Zn5NiO6 (C2/m), +1.5% shear strain between [100] and [010]
functional: AM05
calculated band-gap energy: 0.35 eV